Task: estimate the r2SCAN-D4//ωB97X-D3(BJ) result for the gas-phase dissociative ionization e⁻ + SiH2(PMe3) → SiH(PMe3) + H⁺ + 2 e⁻ (remark: not checked against measurements).
Answer: thermochemical threshold energy at 0 K 16.70 eV

Q: What does ωB97M-V//ωB97X-D3(BJ) give for the reaction WO<sub>2</sub>H(g) + e⁻ → WO<sub>2</sub>⁺(g) + H(g) + 2e⁻ (remark: not checked against measurements)?
A: The thermochemical threshold energy at 0 K is 12.15 eV.

Task: estimate the B2GP-PLYP-D3(BJ)//ωB97X-D3(BJ) result for the gas-phase dissociative electron attachment e⁻ + Sn(iPr)(NMe2)3 → Sn(iPr)(NMe2)2⁻ + NMe2 (remark: not checked against measurements).
Answer: thermochemical threshold energy at 0 K 0.57 eV

Q: What does PBE0-D3(BJ)//ωB97X-D3(BJ) give for the gas-phase dissociative ionization e⁻ + Ru(MeCp)(dmpd) → Ru(MeCp)⁺ + dmpd + 2 e⁻ (dmpd: 2,4-dimethylpentadienyl) (remark: not checked against measurements)?
A: The thermochemical threshold energy at 0 K is 10.61 eV.

Task: estimate the B2GP-PLYP-D3(BJ)//ωB97X-D3(BJ) result for the gas-phase dissociative ionization e⁻ + Ir(C5Me5)(cod) → Ir(cod)⁺ + C5Me5 + 2 e⁻ (cod: 1,5-cyclooctadiene) (remark: not checked against measurements).
Answer: thermochemical threshold energy at 0 K 11.24 eV

Task: estimate the CCSD(T)//ωB97X-D3(BJ) result for the gas-phase dissociative electron attachment e⁻ + SnH2F2 → SnH2F + F⁻ (remark: not checked against measurements).
Answer: thermochemical threshold energy at 0 K 1.78 eV

Task: estimate the r2SCAN-D4//ωB97X-D3(BJ) result for the gas-phase dissociative ionization e⁻ + Si(NMe2)(OMe)2 → Si(OMe)2 + NMe2⁺ + 2 e⁻ (remark: not checked against measurements; a ground state's spin is unsure; the ion is taken intact, though it has a lower isomer).
Answer: thermochemical threshold energy at 0 K 10.61 eV

Task: estimate the r2SCAN-D4//ωB97X-D3(BJ) result for the gas-phase dissociative ionization e⁻ + MoCl3(PMe3)2 → MoCl2(PMe3)2⁺ + Cl + 2 e⁻ (remark: not checked against measurements; a ground state's spin is unsure).
Answer: thermochemical threshold energy at 0 K 9.49 eV

Q: What does ωB97M-V//ωB97X-D3(BJ) give for the gas-phase dissociative electron attachment e⁻ + BH2(tBu) → BH(tBu)⁻ + H (remark: not checked against measurements; a ground state's spin is unsure)?
A: The thermochemical threshold energy at 0 K is 4.21 eV.

Q: What does CCSD(T)//ωB97X-D3(BJ) give for the gas-phase ion-pair formation e⁻ + SiH2(NHMe2) → SiH2⁻ + HNMe2⁺ + e⁻ (remark: not checked against measurements)?
A: The thermochemical threshold energy at 0 K is 8.64 eV.

Task: estimate the r2SCAN-D4//ωB97X-D3(BJ) result for the gas-phase ion-pair formation e⁻ + InMe(nBu) → InMe⁻ + nBu⁺ (rearranged) + e⁻ (remark: not checked against measurements).
Answer: thermochemical threshold energy at 0 K 7.69 eV

Q: What does CCSD(T)//ωB97X-D3(BJ) give for the reaction HOCH<sub>2</sub>CH<sub>2</sub>OH(g) + e⁻ → HOCH<sub>2</sub>CH<sub>2</sub>O(g) + H⁻(g) (parent molecule: ethylene glycol) (remark: not checked against measurements)?
A: The thermochemical threshold energy at 0 K is 3.76 eV.

Q: What does ωB97M-V//ωB97X-D3(BJ) give for the electron-induced heterolytic cleavage InCl<sub>3</sub>(AsH<sub>3</sub>) → InCl<sub>2</sub>(AsH<sub>3</sub>)⁺ + Cl⁻ in the gas phase (remark: not checked against measurements)?
A: The thermochemical threshold energy at 0 K is 7.35 eV.

Task: estimate the r2SCAN-D4//ωB97X-D3(BJ) result for the (CH<sub>3</sub>)<sub>2</sub>CHNHC(CH<sub>3</sub>)<sub>2</sub> + H⁺ + 2e⁻ channel in the electron ionization of gas-phase HNiPr<sub>2</sub> (parent molecule: diisopropylamine).
Answer: thermochemical threshold energy at 0 K 17.14 eV

Task: estimate the r2SCAN-D4//ωB97X-D3(BJ) result for the reaction GeBr<sub>4</sub>(g) + e⁻ → GeBr<sub>3</sub>(g) + Br⁻(g) (remark: not checked against measurements).
Answer: thermochemical threshold energy at 0 K -0.34 eV

Q: What does ωB97M-V//ωB97X-D3(BJ) give for the gas-phase dissociative ionization e⁻ + AlH(AsH3) → Al(AsH3)⁺ + H + 2 e⁻ (remark: not checked against measurements; the neutral has a lower form)?
A: The thermochemical threshold energy at 0 K is 8.28 eV.

Q: What does B2GP-PLYP-D3(BJ)//ωB97X-D3(BJ) give for the gas-phase dissociative ionization e⁻ + GeMe2(SiH3) → GeMe2 + SiH3⁺ + 2 e⁻ (remark: not checked against measurements; a structure keeps a stray imaginary mode)?
A: The thermochemical threshold energy at 0 K is 9.97 eV.

Q: What does r2SCAN-D4//ωB97X-D3(BJ) give for the reaction SnH<sub>2</sub>(OH)(g) + e⁻ → SnH(OH)(g) + H⁻(g) (remark: not checked against measurements)?
A: The thermochemical threshold energy at 0 K is 0.93 eV.

Task: estimate the B2GP-PLYP-D3(BJ)//ωB97X-D3(BJ) result for the electron-induced heterolytic cleavage SiH<sub>2</sub>FCl → SiH<sub>2</sub>F⁺ + Cl⁻ in the gas phase (remark: not checked against measurements).
Answer: thermochemical threshold energy at 0 K 9.34 eV

Task: estimate the r2SCAN-D4//ωB97X-D3(BJ) result for ion-pair production in the gas phase (e + Ta(NH<sub>2</sub>)<sub>2</sub> → Ta(NH<sub>2</sub>)⁺ + NH<sub>2</sub>⁻ + e) (remark: not checked against measurements; a ground state's spin is unsure).
Answer: thermochemical threshold energy at 0 K 10.53 eV

Task: estimate the B2GP-PLYP-D3(BJ)//ωB97X-D3(BJ) result for the gas-phase dissociative ionization e⁻ + TiCl(OMe) → Ti(OMe)⁺ + Cl + 2 e⁻ (remark: not checked against measurements).
Answer: thermochemical threshold energy at 0 K 11.36 eV

Task: estimate the r2SCAN-D4//ωB97X-D3(BJ) result for the gas-phase dissociative electron attachment e⁻ + Ta(O)Me → TaO⁻ + CH3 (remark: not checked against measurements).
Answer: thermochemical threshold energy at 0 K 1.85 eV

Q: What does B2GP-PLYP-D3(BJ)//ωB97X-D3(BJ) give for the gas-phase dissociative ionization e⁻ + Si(tBu)F2 → SiF2⁺ + tBu + 2 e⁻ (remark: not checked against measurements)?
A: The thermochemical threshold energy at 0 K is 12.07 eV.

Task: estimate the PBE0-D3(BJ)//ωB97X-D3(BJ) result for the gas-phase dissociative ionization e⁻ + SiPh(OMe) → Si(OMe)⁺ + Ph + 2 e⁻ (remark: not checked against measurements).
Answer: thermochemical threshold energy at 0 K 9.93 eV